Simulation summary

Compound  Space group  Method  Modulus of rigidity (G) [GPa]  E [GPa]
CoZr2O5  Cmcm  r²SCAN+U  55  149
trigonal Sb2S  P-3m1, No. 164  r²SCAN+D4  20  50